Calculated properties

near-interface Si dangling-bond defect backed by one Si and two O in SiO₂ on Si(001) (model 2), 0.9 Å into the amorphous SiO2 from interface 1, total charge 0, reaction: Si-H + H2S → Si-SH + H2 by r2SCAN+rVV10 (remark: one path at one site in one model; not checked against measurements) => forward barrier 1.66 eV, reverse barrier 1.31 eV, reaction energy (final less initial state) 0.36 eV